DFT results

K3IrSn12 [No. 202] was studied in r2SCAN+rVV10, with faces that a learned potential relaxed and DFT didn't, where its formation energy of a 5 nm particle, from slabs that a learned potential relaxed and DFT didn't equals -0.030 eV per atom. Ca3Al7Si5 [P31m] was studied in DFT (r2SCAN), where its bulk modulus equals 62 GPa. Within r2SCAN+rVV10, BaLa2SnOSe [No. 129] is found to have a density of 5.86 g/cm³, an energy above competing phases of 3 meV/atom, a cohesive energy of 5.49 eV/atom and a states at Fermi level of 0.16 per eV per atom. Na3As(11-21) surface [No. 185] was studied in r2SCAN+rVV10, where its surface energy equals 0.5 J/m2. SrY5ZnS5 [P4/nmm] was studied in DFT (r2SCAN), where its shear modulus equals 49 GPa and its Young's modulus equals 122 GPa. Os2Si2TeSe(102) surface [No. 4] was studied in DFT-PBEsol, where its work function equals 4.8 eV. Within DFT (r2SCAN), Ra3BaSrO(O2)4(001) surface [No. 129] is found to have a semilocal ionisation energy of 4.39 eV and a semilocal electron affinity of 1.46 eV. Within an optimally tuned hybrid (PBE-based), Cs3NbTe4 [No. 62] is found to have a tuned share of exact exchange at short range of 28.9 % and a spread of the Wannier function that it's tuned on of 3.59 Å². Within DFT (r2SCAN), TlTiTe2 [No. 164] is found to have an energy of formation of -0.7 eV/atom. Within hybrid DFT (HSE06), Bi2ThO4Te [No. 123] (remark: without spin-orbit coupling) is found to have a calculated band gap of 0.2 eV. Within DFT (r2SCAN), TiTaCo3Ga [No. 156] is found to have a spin polarisation of the current, negative for the minority spin of 100 %, a lowest plasma frequency of any direction of 1.55 eV, a highest plasma frequency of any direction of 2.05 eV, a resistivity times mean free path of 47.1 10⁻¹⁶ Ω m², a resistivity times mean free path, along the best axis of 32.7 10⁻¹⁶ Ω m² and a resistivity times mean free path, along the worst axis of 60.3 10⁻¹⁶ Ω m². KY2Bi20Cu12O24Se10(001) surface [No. 99] was studied in DFT (r2SCAN) (remark: on the K side of (001), C next to Cu, O to Cu and K), where its energy of CO2's fragments side by side in r2SCAN equals -0.33 eV. GeS [No. 11] was studied in r2SCAN+rVV10, where its bulk modulus equals 34 GPa. Measurements on GeS (alpha-SnS type, Pnma) find a bulk modulus of 40.7 GPa. Within r2SCAN+rVV10, IrPt4Cu9Ga2 [P4/mmm] is found to have a density of 13.57 g/cm³, an energy above competing phases of 99 meV/atom, a cohesive energy of 4.89 eV/atom and a states at Fermi level of 0.40 per eV per atom. Within DFT (LDA), Mg5Ag9 [No. 8] is found to have a shear modulus of 36 GPa and a Young's modulus of 95 GPa. Y2AlCrO6 [No. 14] was studied in r2SCAN+U, where its shear modulus equals 114 GPa and its Young's modulus equals 289 GPa. Within r2SCAN+U, La10Mg5Ga2Ge3O29 [P1] is found to have an energy of formation of -3.2 eV/atom. V3Se3S [No. 11] was studied in DFT (r2SCAN), where its calculated band gap equals 0.0 eV. Sr8HfIr4Ta3O24 [No. 2] was studied in DFT (r2SCAN), where its density equals 8.42 g/cm³, its energy above competing phases equals 12 meV/atom, its cohesive energy equals 6.22 eV/atom and its states at Fermi level equals 0.19 per eV per atom. ordered W0.75Mo0.25Se2 [No. 187] was studied in HSE06+D3, where its energy of formation equals -0.7 eV/atom. Y2HfSnW2O12 [No. 3] was studied in DFT (r2SCAN), where its net moment equals 0.0 μB/atom. Within DFT (r2SCAN), spinel CdAl2O4(331) surface (remark: may be polar) is found to have a surface energy of 1.6 J/m2. K3Ag3Bi2 [R-3m] was studied in DD-r2SCANH with spin-orbit coupling, where its excess of the least direct gap over the band gap by DD-r2SCANH equals 0.00 eV. Within DFT (r2SCAN), Sm2BiSb [No. 194] is found to have an energy of formation of -1.3 eV/atom. GdAl23ZrSi5O48 [No. 6] was studied in DFT (r2SCAN), where its volume equals 10 Å³/atom. ScCu2P2 [I4/mmm] was studied in DFT (r2SCAN), where its volume equals 14 Å³/atom. Within DFT (r2SCAN), YbPtCu4(111) surface [No. 216] is found to have a surface energy of 1.4 J/m2. Li3YSb2 [No. 164] was studied in r2SCAN+rVV10, where its energy of formation equals -1.0 eV/atom. Ga2Ir3Se4 [No. 14] was studied in hybrid DFT (HSE06), where its calculated least direct gap equals 0.57 eV. Within DFT (r2SCAN), Co10AlB3 [No. 225] is found to have a volume of 10 Å³/atom. Within DFT (r2SCAN), Nd2Ni2In(010) surface [No. 65] (spin-restricted) is found to have a work function of 4.1 eV. Within DFT (r2SCAN), W5Ge3 [No. 123] is found to have an energy of formation of 0.3 eV/atom.